Compound  Space group  Method  Remark  ΔE<sub>f</sub> [eV/atom]
Fe3Co2  Fmmm  LDA  doubtful: it includes the strain energy of another functional's geometry  0.07